Simulation summary

[ωB97M-V//ωB97X-D3(BJ)] dissociative electron attachment to gas-phase HfI₃ yielding I⁻ and HfI₂ (remark: not checked against measurements; spin-contaminated): thermodynamic threshold energy at 0 K = 0.54 eV
[B2GP-PLYP-D3(BJ)//ωB97X-D3(BJ)] OsCl⁺ + O + 2e⁻ channel in electron ionization of gaseous OsOCl (remark: not checked against measurements): thermodynamic threshold energy at 0 K = 14.86 eV
[B2GP-PLYP-D3(BJ)//ωB97X-D3(BJ)] gas-phase dissociative ionization e⁻ + c-C5HF7 → C5F7⁺ (SMILES FC1=[C]C(F)(F)C(F)(F)C1(F)F) (rearranged) + H + 2 e⁻, parent molecule: 1,3,3,4,4,5,5-heptafluorocyclopentene (remark: this method's mean absolute error is over its lab check's limit): thermodynamic threshold energy at 0 K = 13.00 eV
[PBE0-D3(BJ)//ωB97X-D3(BJ)] gas-phase dissociative electron attachment e⁻ + Rh(iPr-amd)(CO) → Rh(CO)⁻ + iPr-amd, iPr-amd: N,N'-diisopropylacetamidinato (remark: not checked against measurements): thermodynamic threshold energy at 0 K = 2.05 eV
[r2SCAN-D4//ωB97X-D3(BJ)] gas-phase dissociative ionization e⁻ + SiHMe(OEt)2 → SiMe(OEt)2 + H⁺ + 2 e⁻ (remark: not checked against measurements): thermodynamic threshold energy at 0 K = 17.44 eV
[CCSD(T)//ωB97X-D3(BJ)] gas-phase dissociative electron attachment e⁻ + SiMeBr3 → SiMeBr2 + Br⁻ (remark: not checked against measurements): thermodynamic threshold energy at 0 K = 0.68 eV
[r2SCAN-D4//ωB97X-D3(BJ)] dissociative attachment of a free electron to SnCl₂ (gas phase, products SnCl⁻ and Cl) (remark: not checked against measurements): thermodynamic threshold energy at 0 K = 2.52 eV
[r2SCAN-D4//ωB97X-D3(BJ)] formation of the CHF₂⁺/C₂F₅⁻ ion pair in electron collisions with free CF₃CF₂CHF₂ molecules, parent molecule: 1,1,1,2,2,3,3-heptafluoropropane (remark: not checked against measurements): thermodynamic threshold energy at 0 K = 10.73 eV
[PBE0-D3(BJ)//ωB97X-D3(BJ)] gas-phase dissociative ionization e⁻ + InCl2(NHtBu) → InCl(NHtBu)⁺ + Cl + 2 e⁻ (remark: not checked against measurements): thermodynamic threshold energy at 0 K = 10.72 eV
[ωB97M-V//ωB97X-D3(BJ)] gas-phase dissociative electron attachment e⁻ + ScEtCl2 → ScCl2⁻ + C2H5 (remark: not checked against measurements): thermodynamic threshold energy at 0 K = 1.28 eV
[ωB97M-V//ωB97X-D3(BJ)] the gas-phase dissociative ionization e⁻ + WCp(CO)(NO) → WCp(CO)⁺ + NO + 2 e⁻ (remark: not checked against measurements; far from the other functionals; a ground state's spin is unsure): thermodynamic threshold energy at 0 K = 10.07 eV
[B2GP-PLYP-D3(BJ)//ωB97X-D3(BJ)] gas-phase dissociative electron attachment e⁻ + Ti(NCO)(OMe)3 → Ti(NCO)(OMe)2⁻ + OCH3 (remark: not checked against measurements; a ground state's spin is unsure): thermodynamic threshold energy at 0 K = 3.60 eV